Computed values

CrNiAs2 [P-3m1] was studied in DFT-r2SCAN, where its maximum on-site magnetic moment equals 2.99 Bohr magnetons, its magnetisation μ0M equals 0.00 T, its Fermi-level spin polarization magnitude equals 0.00 % and its lowest energy among non-FM spin configurations, referenced to FM equals -9 meV per magnetic atom. Within DFT-r2SCAN, a (0001)-oriented surface of MgAl4Ti5N10 (magnesium aluminum titanium nitride) [P3m1] is found to have a surface energy of 1.89 J/m2. Within DFT-r2SCAN, a (10-14)-oriented surface of CaZrN2 (calcium zirconium nitride) [R-3m] is found to have an ionisation energy of 3.44 eV. the (100) CuAlGeSiAs4 surface [I-4] was studied in DFT-r2SCAN, where its surface energy equals 0.87 J/m2.